DFT results

Formula, Space group, Functional, Remark, Mixing energy relative to LaNi2AsN and LaNi2PN in the Cmcm structure [meV/atom]
AsLa2N2Ni4P, Amm2, DFT (LDA), doubtful: it includes the strain energy of another functional's geometry, -1.517